Simulation summary

crystal	space group	system	method	remark	result
silicon interfacial diffusion at the coincidence-lattice interface of Cu(111) against Ru(0001)	-	commensurate 13:12 supercell, rotated 16.1°, with Ru strained -2.7%/-2.7%	RPBE	the same calculation in r2SCAN missed its lab check; an idealized interface	E$_m$ of the substitutional Si–Cu vacancy pair along [-101] 0.63 eV; E$_m$ of the substitutional Si–Cu vacancy pair along [1-21] 0.63 eV; migration energy of the Si interstitial or interstitialcy along [-101] 0.81 eV; migration energy of the Si interstitial or interstitialcy along [1-21] 0.81 eV
SiO2 on Si(111)	-	Si atom (bonded to 4 Si at 2.31 to 2.35 Å; 4.0 Å from the defect's centre; 4.2 Å into the Si from the interface) at a Si vacancy (charge -1; spin moment 1 μB; 0.9 Å into the Si from the interface) in a stack	PBEsol ΔSCF on HSE06 geometries	atoms' shifts narrowly missed their lab check; one small model of the interface; the carrier is trapped on other atoms nearby; the frozen core made Si's shifts 12% too large in test molecules	final-state relaxation contribution to the Si 2p BE shift vs. the same atom with no defect -0.02 eV
clean Ni(111)	-	ordered monolayer of the alkyne C20H38 (R-C≡CH → RCC* + ½ H2, R = octadecyl)	r2SCAN+rVV10 on rev-vdW-DF2 geometries	not checked against measurements; a small difference, which magnifies errors	differential reaction energy per molecule from 3.85 to 4.81 molecules/nm² (negative = favorable) -3.4 eV; differential reaction energy per molecule from 4.81 to 5.50 molecules/nm² (negative = favorable) -3.8 eV
monoclinic HfO2	P21/c	N on O's site next to Sc on Hf's site, charge -1, spin 1/2, on the O site with 4 Hf at a mean 2.20 Å, about C1 symmetry, nucleus: Hf with 6 O at 2.03 to 2.29 Å and 1 N at 2.13 Å, 2.13 Å from the atom with the most spin	DD-PBE0 on HSE06 geometries	this charge is never the stable one	net unpaired spin inside the atomic Voronoi polyhedron -0.004 electrons
interstitial oxygen near the interface between amorphous HfO$_2$ and the underlying amorphous In$_3$GaZn$_2$O$_8$	-	host: amorphous In$_3$GaZn$_2$O$_8$, depth from interface 2: 4.3 Å, coordination at charge +2: 2 In + 2 Zn, at charge -2: 3 In + 1 Zn	HISS	one site in one model; the defect moves or rebonds away from this site; its depth differs with its charge; the same calculation in HSE06 missed its lab check	U_eff = E(q+1) + E(q−1) − 2E(q) at q = +1 0.84 eV
an extra Ga atom in amorphous Y2O3	-	mean over cells' lowest sites	r2SCAN meta-GGA	not checked against measurements; a learned potential made the glass; a charge between them is left out, as it didn't stay on the guest	(3+/1+) thermodynamic transition level above the valence band edge 2.70 eV
Ta$_2$AlC	P6$_3$/mmc, #194	Ag diffusing by the vacancy mechanism, substituting for Al, as a complex with a vacant Al site	r2SCAN meta-GGA	not checked against measurements	solute–vacancy binding energy (positive = attractive) -0.13 eV
a regular Si atom (as a self-trapping site) near the interface of amorphous HfO2 on amorphous SiO2	-	2.9 Å into the amorphous SiO2 from interface 1, at a site bonded to 4 O	HISS	one site in one model; one charge is only metastable; the same calculation in HSE06 missed its lab check	thermodynamic transition level ε(0/-1) relative to the valence band maximum of amorphous HfO$_2$ 7.02 eV
gas-phase reaction WH2Cp2 → WH2Cp + Cp	-	-	a collision-limit estimate on ωB97M-V//PBE0-D3(BJ) with Lindemann falloff	not checked against measurements; unsure, as CCSD(T) disagrees; a ground state's spin is unsure; the products need a change of spin	log k upper limit (base 10, k in s⁻¹) at 300 °C and 100 Pa N$_2$ -23.7
cleavage of SiH$_4$* into SiH$_3$* + H* on a Mo$_3$Si(110) slab terminated by Si and pre-covered by 3.7 N(CH$_3$)$_2$ per nm²	-	supercell area of 1.35 nm²	RPBE//rev-vdW-DF2	not checked against measurements; the layer rearranges into a higher form than its reference, and a lower one may exist; the search may have missed a lower arrangement of the layer	reaction energy E$_{rxn}$, non-interacting separate adsorbates 0.63 eV
bare α-quartz SiO2(0001), closed by siloxane bridges	-	etch step (*O)2SiF2 + HF(g) + HF(g) → (*O)SiF3 + *OH + HF(g) (HF breaking the Si-O back bond, with a second HF as the proton's relay; once the site has reacted with 2 HF), 1.44 nm² cell	r2SCAN+rVV10	-	length of the newly formed Si–F bond in the product 1.56 angstrom; length of the newly formed O–H bond in the product 0.97 angstrom
reactant complex of the gas-phase protolysis Pt(CH3)(cod)Cl + HCl → Pt(cod)Cl2 + CH4	-	singlet; cod: 1,5-cyclooctadiene	PW6B95-D3(BJ)//ωB97X-D3(BJ)	not checked against measurements	H − H(separated reactants) at 298 K -30.4 kJ/mol
gaseous SeCl(NiPr2)	-	name: chloro(diisopropylamido)selenium	PBE0-D3(BJ)//ωB97X-D3(BJ)	not checked against measurements; the ion is at best metastable	adiabatic ionization energy 7.68 eV
gaseous Ti(SiClF2)(CH3)Cl2	-	-	ωB97X-D3(BJ)	-	dipole moment 3.49 D
Ge–Se bond cleavage in GeH$_2$(OH)-SeGeH$_3$ (a cluster model of GeSe) by H$_3$PO$_4$ in aqueous solution	-	1 M etchant, +3 explicit H2O, direct reaction, no adduct formed	PBE0-D3(BJ)/SMD//B3LYP-D4	this method missed its lab check; the change with temperature is unreliable; rough, as its top isn't a saddle	log10 k (Eyring, per bond, k in s⁻¹, 80 °C, 1 M etchant) -0.3; log10 k (Eyring, per bond, k in s⁻¹, 160 °C, 1 M etchant) 0.2
HfS$_2$	P-3m1, #164	1T, (0001)[-1100] shear, other stresses relaxed	r2SCAN+rVV10	the indices depend on the axes' setting, which may be turned 180° about c from the usual one	G (small strain) 10.3 GPa
hexagonal La2O3	P-3m1	N on O's site next to N on O's site, charge -1, spin 1/2, on the O site with 6 La at a mean 2.73 Å and the O site with 4 La at a mean 2.39 Å, about Cs symmetry	PBEsol on HSE06 geometries	this charge is never the stable one	N↑ − N↓ summed over all La atoms 0.05 electrons; N↑ − N↓ summed over all N atoms 0.86 electrons; N↑ − N↓ summed over all O atoms 0.09 electrons
amorphous gallium zinc oxide with an atomic Ga:Zn ratio of 5:1	-	Ga atom (bonded to 4 O; to 5 O without the defect; 3.91 Å from the defect) at an O vacancy holding one H (charge -1; as H on metal; the missing O was bonded to 3 Ga; nearest metals Ga at 1.8 Å, Ga at 1.8 Å, Ga at 1.9 Å, Zn at 3.6 Å and Ga at 3.6 Å)	r2SCAN meta-GGA	such values missed their lab check; a learned potential made the glass; metals trap two of the electrons	⁷¹Ga C_Q -22.5 MHz; η (EFG) 0.24
In–As bond cleavage in In(OH)$_2$(H$_2$O)-AsH$_2$ (a cluster model of InAs) by HF in aqueous solution	-	6 additional explicit water molecules, 1 M etchant, pathway in which the metal first binds the incoming group	ωB97M-V/SMD//B3LYP-D4	this method missed its lab check; the change with temperature is unreliable; the metal has fewer neighbors than in many solids, so may react far more easily than its film; the metal may hold too few waters; ωB97M-V's barriers on metals are below measured ones	Gibbs free energy barrier at 80 °C (largest rise from the reactants or any preceding minimum, including off-path minima) 93.2 kJ/mol; log10 k (Eyring, per bond, k in s⁻¹, 80 °C, 1 M etchant) -0.9
an extra F atom in amorphous Ta36Si14N50	-	mean over cells, without zero-point energy	PBEsol on rescaled r2SCAN geometries	not checked against measurements; a cell of the glass isn't fully settled; the settled glass's own saddles weren't calculated, which makes the barrier unsure; a most stable site has a host atom moved to another place, and a lower one may have been missed; for H in metallic glasses such barriers are mostly above the measured ones; a learned potential made the glass	activation barrier for diffusion 2.45 eV
the aqueous cleavage of the Zr-O bond of Zr(OH)3-OZr(OH)3 (a cluster model of ZrO2) by HF	-	6 further explicit waters, etchant at 1 mol/L, a path on which the metal first binds the new group	B3LYP-D4/C-PCM	this method missed its lab check; the vibrations don't confirm a saddle; the metal has fewer neighbors than in many solids, so may react far more easily than its film; the metal may hold too few waters; ωB97M-V's barriers on metals are below measured ones; forms with a further bridge, which can be much lower, were left out	Gibbs free energy increase at 25 °C between the two points that define the ωB97M-V barrier 45.5 kJ/mol
boundary diffusion of Pb in fcc Rh along the Σ11 (113)[1-10] symmetric tilt boundary	-	-	RPBE	the same calculation in r2SCAN missed its lab check	E$_a$ along [1-10], with any defect formation energy included 2.21 eV; E$_a$ along [33-2], with any defect formation energy included 2.82 eV; activation energy in the easiest direction minus the bulk value -0.79 eV; minimum Q$_{gb}$ plus segregation energy, relative to lattice diffusion -1.25 eV
lone Co adatom on the Zr-alloyed Cu(111) surface, with Zr in 25% of top-layer sites	-	-	r2SCAN+rVV10	this method missed its lab check on metal adatoms; the adatom is metastable, as it's lower once it enters or rearranges the surface; functionals disagree on its spin; the added element's arrangement is assumed	adsorption energy referenced to the isolated gas-phase atom (negative if bound) -3.622 eV
IrAl	Pm-3m, #221	isolated 5.08 nm thick (110) slab, 24-layer slab	RPBE on rescaled r2SCAN geometries	-	density of states at the Fermi level 0.222 states/(eV atom)